Computed values

Q: What does binary-encounter-Bethe (BEB) theory on G0W0 levels//ωB97X-D3(BJ) give for gaseous SiH2(NEtMe) (name: (ethylmethylamido)dihydridosilicon) (remark: this method missed its lab check)?
A: The peak total electron-impact ionization cross section is 15.7 Å².

Q: What does TASK on r2SCAN geometries give for silicon-doped GaSb (F-43m) with a dopant concentration of 5.5×10²⁰ atoms/cm³ (3.12% of the antimony replaced) (periodically repeated neutral impurity, at the pure host's r2SCAN+rVV10 lattice constants, SOC not included) (remark: the same calculation in HSE06 missed its lab check)?
A: The theoretical change in the band gap (undoped host with as many holes in jellium) is 0.001 eV, the rise of the absorption edge (undoped host with as many holes in jellium) is 0.505 eV, the optical effective mass (undoped host with as many holes in jellium) is 0.307 m_e and the unscreened plasma energy (undoped host with as many holes in jellium) is 1.57 eV.

Task: estimate the r2SCAN+rVV10 result for the reaction Si-O + H2 → Si-H + H-O of one molecule with one Si-O bond in densified a-SiO2 (unreacted host alone, at one 1.65 Å bond selected for a low saddle-point energy, between the attacked Si (bonded to 4 O) and the leaving O (bonded to 2 Si, bond angle 124°)) (remark: the glass is a bond-switching model).
Answer: Bader charge of the attacked Si 3.25 e and Bader charge of the leaving O -1.63 e

Q: What does PW6B95-D3(BJ)//ωB97X-D3(BJ) give for the gas-phase ligand exchange Mo((CH3)3CN)2(N(CH3)2)2 + SiH2Cl2 → MoH((CH3)3CN)2(N(CH3)2) + SiHCl2N(CH3)2 (remark: not checked against measurements)?
A: The reaction enthalpy at 298 K is -19.8 kJ/mol.

Q: What does r2SCAN with HSE06 band edges give for a B atom occupying a Sb lattice site in ordered AlSb0.125As0.875 in F-43m, no. 216 (ordered phase of the alloy)?
A: The zero phonon line (electron capture at charge -1) is 0.93 eV.

Q: What does ωB97M-V//r2SCAN+rVV10 give for the reaction Al(OiPr)* + F* + iPrOH(g) → Al(OiPr)2* + HF(g) at a top Al atom (originally bonded to 3 O and 3 F) on fluorinated α-Al2O3(0001), θ(F) = 15.3 nm⁻² (periodic surface cell, 1.37 nm² in area) (remark: not checked against measurements; a state may be metastable)?
A: The reaction energy of the ligand's uptake is 0.83 eV.

Task: estimate the HISS result for oxygen vacancy near the interface of silicon (001) with Si2N2O (a-Si2N2O, 1.9 Å from interface 1, 2-Si-bonded site, E_F at Si VBM, chemical potential from the O2 molecule) (remark: one site in one model; not checked against measurements).
Answer: formation energy (charge +2) 6.71 eV, formation energy (charge +1) 7.37 eV and formation energy (charge 0) 5.46 eV

Q: What does PBE0-D3(BJ)//ωB97X-D3(BJ) give for the gas-phase ion-pair formation e⁻ + Si(NMe2)(OMe) → Si(OMe)⁻ + NMe2⁺ (rearranged) + e⁻ (remark: not checked against measurements)?
A: The thermochemical threshold energy at 0 K is 9.13 eV.

Q: What does B3LYP-D4/C-PCM give for In–As bond oxidation in In(OH)2(H2O)-AsH2 (InAs cluster model) by aqueous Cl2 (stepwise oxidative pathway, 1 M etchant, 3 added explicit waters) (remark: this method missed its lab check; another path, with a much lower barrier, may be taken instead; rough, as its top isn't a saddle; the metal has fewer neighbors than in many solids, so may react far more easily than its film; the metal may hold too few waters; ωB97M-V's barriers on metals are below measured ones)?
A: The Gibbs energy rise at 25 °C (between the two points that set ωB97M-V's barrier) is 6.0 kJ/mol.

Q: What does r2SCAN on HSE06 geometries give for a Zr atom occupying a Hf lattice site adjacent to a Zr atom occupying a Hf lattice site in ferroelectric orthorhombic hafnium(IV) oxide (charge -1, spin 1/2, about C1 symmetry, nucleus: Hf with 7 O at 2.04 to 2.27 Å, 3.52 Å from the atom with the most spin) (remark: hardly checked against measurements for such a metal; the electron may be partly the host's own; the isotropic part lacks core polarization)?
A: The isotropic ¹⁷⁷Hf hyperfine coupling a is 10.9 MHz and the axial ¹⁷⁷Hf hyperfine coupling b (A∥ = a + 2b) is 0.32 MHz.

Q: What does rev-vdW-DF2 give for the reaction TaH2(NH2)Cp2* → TaH(NH2)Cp2* + H* on N-terminated ε-TaN(10-11) (remark: an H atom lies under the surface at this top, so a lower path may exist)?
A: The Ta-H distance in the transition state (breaking bond) is 3.23 Å, the magnitude of the transition state's imaginary frequency (rigid slab) is 685 cm-1, the net Bader charge on the adsorbate in the transition state is -1.14 e and the zero-point correction to the forward barrier is 0.01 eV.

Task: estimate the HSE06 on r2SCAN geometries result for interstitial O at the Ga core of the Lomer edge dislocation in GaAs in F-43m (Burgers vector 1/2⟨110⟩, line along ⟨110⟩, glide plane (001), core structure: 5/7 ring, one defect per 16.0 Å of line) (remark: not checked against measurements; the crystal between the cell's cores is strongly sheared).
Answer: most stable charge state (at the core, Fermi level 47% of the way up the gap) 0.00 e, most stable charge state (in the bulk, Fermi level 47% of the way up the gap) 0.00 e and transition level above the bulk valence band (0/-2, in the bulk) 1.26 eV

Task: estimate the harmonic transition-state theory on rev-vdW-DF2 result for SiH2I2(ads) → SiH2I(ads) + I(ads) on Si-terminated Mo3Si(110), PF3-precovered at 3.7 nm⁻² (slab area 1.35 × 10⁻¹⁴ cm² per cell) (remark: this method missed its lab check on clean surfaces' barriers; the layer rearranges into a higher form than its reference, and a lower one may exist; only an estimate, as no saddle converged).
Answer: log10 of the forward rate constant in s⁻¹ (200 °C) 11.7, log10 of the forward rate constant in s⁻¹ (300 °C) 11.8, log10 of the forward rate constant in s⁻¹ (400 °C) 11.9, log10 of the backward rate constant in s⁻¹ (300 °C, per site at unit coverages) 6.1 and log10 of the reaction probability per collision from the gas (300 °C, if the layer doesn't block it) 0.0

Task: estimate the HSE06 result for a Sn atom occupying a Ga lattice site adjacent to a N vacancy in wurtzite gallium mononitride in P6_3mc, no. 186 (charge +1, spin 1/2, about C1 symmetry, nucleus: Ga with 3 N at 1.90 to 1.93 Å, 3.24 Å from the atom with the most spin) (remark: the isotropic part lacks core polarization).
Answer: isotropic ⁶⁹Ga hyperfine coupling a 399 MHz and axial ⁶⁹Ga hyperfine coupling b (A∥ = a + 2b) 28.5 MHz

Task: estimate the HSE06 on r2SCAN geometries result for a Zn atom (bonded to 5 O; 3.58 Å from the defect) at an O vacancy holding one H (charge -1; as H on metal; the missing O was bonded to 2 In and 2 Zn; nearest metals In at 1.7 Å, Zn at 1.9 Å, In at 2.1 Å, Zn at 2.4 Å and Ga at 3.4 Å) in amorphous phase of InGaZnO4 (3 K/ps quench) (remark: such values missed their lab check; a learned potential made the glass; it may ionize in a larger cell; metals trap two of the electrons, and in HSE06 such forms are almost never as stable as charge +1).
Answer: quadrupole coupling C_Q of ⁶⁷Zn -16.8 MHz

Q: What does r2SCAN ΔSCF on r2SCAN+rVV10 geometries give for an I atom (bonded to Si, and to Al of the surface) of intact adsorbed SiH2I2 on bare AlN (10-10) substrate (adsorption density 1.08 nm⁻²) (remark: not checked against measurements; at best metastable, as a reacted form is lower)?
A: The core-level I 3d5/2 binding-energy shift (relative to I bonded to Si in gaseous SiH2I2) is -1.74 eV, the initial-state part of the I 3d5/2 shift (relative to I bonded to Si in gaseous SiH2I2) is -0.28 eV and the final-state (screening) part of the I 3d5/2 shift (relative to I bonded to Si in gaseous SiH2I2) is -1.46 eV.

Task: estimate the transition-state theory on r2SCAN+rVV10 result for the reaction Zr-O + NH3 → Zr-NH2 + H-O of one molecule with one Zr-O bond in amorphous Zr2Al2O7 network (reaction at one typical 2.17 Å bond, where the attacked Zr has 7 O ligands and the departing O binds 1 Al and 2 Zr at 97° and 107° to that bond) (remark: not checked against measurements; a learned potential made the glass; other bonds change too; may be several orders of magnitude too high; the search is unsure in glasses with a metal; rough, as the saddle's unstable mode wasn't resolved; the attacked bond doesn't fully break; no tunnelling or back reaction).
Answer: log10 of the rate per bond in s⁻¹ (in equilibrium with the gas at 1 bar, 25 °C) -56.3

Task: estimate the r2SCAN result for the V_N–Cl complex in Ti2CN in I4_1/amd, no. 141 (remark: not checked against measurements; the lowest interstitial has a host atom off its site, which may take a high barrier to reach; in the undisturbed crystal it would dissolve less, bind to vacancies much more strongly and perhaps move faster; the small cell strains the interstitial, raising its energy).
Answer: log10 of the vacancies per host atom needed to trap half of the Cl (100 °C) -83.1, log10 of the vacancies per host atom needed to trap half of the Cl (400 °C) -45.8 and log10 of the vacancies per host atom needed to trap half of the Cl (800 °C) -28.5

Task: estimate the r2SCAN result for an Au atom occupying a Hf lattice site in ordered Hf0.5Zr0.5O2 in Pc, no. 7 (total magnetic moment 1 μB for q = 0 and 0 μB for q = -1) (remark: such energies were too low in their lab check).
Answer: vertical emission energy if radiative (electron capture at charge 0) 2.51 eV

Task: estimate the r2SCAN molecular dynamics result for the recoil ejection of N from the surface of N-modified Mo(100) (10.1 N nm⁻² added to the bare surface) (single trajectory, topmost N bonded to 5 Mo atoms of the slab and given 7.976 eV of kinetic energy along the outward normal, 0.79 nm² supercell, T = 0 K).
Answer: magnetic moment within the N's atomic spheres (at 5.26 fs) 0.00 μB, magnetic moment within the N's atomic spheres (at 11.23 fs) 0.01 μB, magnetic moment within the N's atomic spheres (at 17.38 fs) 0.67 μB, magnetic moment within the N's atomic spheres (at 27.39 fs) 1.38 μB, magnetic moment within the N's atomic spheres (at 43.31 fs) 1.65 μB and magnetic moment within the N's atomic spheres (at 62.54 fs) 1.77 μB

Task: estimate the collision-limit rate theory on ωB97M-V//ωB97X-D3(BJ) result for the ligand redistribution TiH3F(g) + BH3(g) → TiH4(g) + BH2F(g) (remark: not checked against measurements; no saddle was found, and the real rate may be far lower; the pair may be trapped as a complex).
Answer: log10 of an upper bound on the reaction probability per collision (100 °C, high-pressure limit) -13.1, log10 of an upper bound on the reaction probability per collision (200 °C, high-pressure limit) -10.4, log10 of an upper bound on the reaction probability per collision (300 °C, high-pressure limit) -8.6 and log10 of an upper bound on the reaction probability per collision (400 °C, high-pressure limit) -7.3

Task: estimate the HISS result for a-In-Ga-Zn-O (In:Ga:Zn = 2:1:1) containing an O_i defect (site whose q = 0 optimized structure is a peroxide, cation distances 2.01 Å (Ga) and 2.18 Å (In) for one O, 2.20, 2.21 and 2.60 Å (all In) for the other, n-type limit with E_F at the CBM, ½O2 reservoir) (remark: a learned potential made the glass; not checked against measurements, and a related check on crystals missed; one site in one model; includes a lasting rearrangement of the glass).
Answer: formation energy (charge -2) -1.69 eV

Task: estimate the ωB97X-D3(BJ) result for an intermediate in the gas-phase reaction IrCl3 + SiH2Cl2 → Ir(SiHCl2)Cl2 + HCl (triplet, whose only reacting bonds are the old Ir-Cl and the new Ir-Si).
Answer: entropy at 298 K and 1 bar relative to the separated reactants -167.2 J/(mol K), Ir-H distance (additional bond between the two reactants) 1.58 Å, Ir-H Mayer bond order (additional bond between the two reactants) 0.73, total Hirshfeld charge on the first reactant's atoms -0.11 e and net spin population on the first reactant's atoms 1.96

Task: estimate the DD-PBE0 on HSE06 geometries result for a N atom occupying a P lattice site adjacent to a Si atom occupying a Ga lattice site in cubic gallium monophosphide (charge 0, spin 1/2, about Cs symmetry, nucleus: Si with 1 N at 1.83 Å and 3 P at 2.32 to 2.33 Å, part of the defect and with the most spin) (remark: probably depends on the cell's size).
Answer: net spin on the atom (in its Voronoi cell) 0.107 electrons

Task: estimate the HISS result for Bi on Ga's site in beta-Ga2O3 in C2/m (on the Ga site with 6 O neighbours at a mean 2.00 Å, net spin 0 μB at charge +2 and 1 μB at charge +1) (remark: the host also self-traps holes; such values missed their lab check).
Answer: emission width at 0 K (hole capture at charge +1) 0.60 eV

Task: estimate the optB88-vdW//rev-vdW-DF2 result for the elementary step SiH2CH3* + * → CH3* + SiH2* on Pt(111) (remark: the same calculation in rev-vdW-DF2 missed its lab check; the path may rise further; only an estimate, as no saddle converged; further bonds break past the saddle).
Answer: activation barrier from the adsorbed reactant 0.02 eV

Q: What does HSE06 give for a Ge vacancy adjacent to H in an interstitial position in α-quartz germanium(IV) oxide (charge 0, spin 1/2, about C1 symmetry, nucleus: O with 1 Ge at 1.78 Å, with the most spin)?
A: The net p spin on the atom (in its PAW sphere) is 0.747 electrons.

Task: estimate the r2SCAN result for one hydrogen atom introduced into the amorphous W64B20N16 structure (for 50% equilibrium filling of the most stable site under ideal H2 gas, averaged over the simulated samples) (remark: not checked against measurements; a learned potential made the glass).
Answer: log10 of the gas pressure in bar (25 °C) 5.9, log10 of the gas pressure in bar (100 °C) 6.0 and log10 of the gas pressure in bar (400 °C) 6.5

Q: What does r2SCAN give for a Sc atom occupying a Zr lattice site in monoclinic zirconium(IV) oxide in P2_1/c, no. 14 (total magnetic moment 1 μB for q = 0 and 0 μB for q = -1) (remark: the same atoms are lower as another defect; depends on the cell's size; such values missed their lab check)?
A: The effective phonon energy (charge 0, along the 0/-1 configuration coordinate) is 30 meV, the relaxation energy (charge -1, from the geometry of charge 0) is 0.32 eV, the Huang Rhys factor (charge -1, from the geometry of charge 0) is 4.4, the effective phonon energy (charge -1, along the 0/-1 configuration coordinate) is 40 meV and the emission width at 0 K (electron capture at charge 0) is 0.38 eV.

Task: estimate the TASK on r2SCAN+rVV10 geometries result for a shorted capacitor of wurtzite Al0.67Sc0.33N (0001) between Ti-ended TiN(111) electrodes (8 cation planes thick, ordered alloy with zigzag chains of the rarer cation, rock-salt TiN strained to fit the film, single domain, with Y in place of all the outermost cations at its top interface, at the top electrode) (remark: the same calculation in r2SCAN+rVV10 missed its lab check; the electrode is strained by up to 5.6%; an interface reacted; carriers spilled into the film in r2SCAN+rVV10, so barriers and fields reflect a pinned band edge, not the interface; includes any change in the interface's bonding).
Answer: change in the electron barrier on polarization switching (pointing away from the electrode minus toward it) -2.04 eV

Task: estimate the HISS result for interstitial O near the interface of amorphous HfO2 on amorphous InGa3Zn2O8 (0.7 Å into the amorphous HfO2 from interface 1, bonded to 1 O at charge +2, bonded to 2 Hf + 2 Zn at charge -2) (remark: one site in one model; includes a wider rearrangement of the stack; not converged with the cell's size; its depth differs with its charge; the same calculation in HSE06 missed its lab check).
Answer: transition level above valence band of amorphous InGa3Zn2O8 (+1/0) 1.76 eV

Q: What does r2SCAN give for a C atom occupying an O lattice site adjacent to a W atom occupying an In lattice site in cubic diindium trioxide (+3 charge state, on the indium site with 6 oxygen neighbors between 2.13 and 2.23 Å)?
A: The Bader charge of O (one atom 1.5 Å from the defect's centre) is -1.08 e, the Bader charge of O (one atom 2.3 Å from the defect's centre) is -1.24 e, the Bader charge of O (mean over 2 atoms 2.4 Å from the defect's centre) is -1.23 e, the Bader charge of O (one atom 2.8 Å from the defect's centre) is -1.25 e, the Bader charge of In (mean over 3 atoms 3.1 Å from the defect's centre) is 1.88 e and the Bader charge of O (one atom 3.6 Å from the defect's centre) is -1.27 e.